DFT results

crystal; space group; functional; refractive index along the a axis at 589 nm; refractive index along the b axis at 589 nm; RI at 589 nm (along c)
orthorhombic Sr4CoSbO8; Cmmm; r2SCAN+U shifted to the HSE06 gap; 1.93; 2.10; 1.93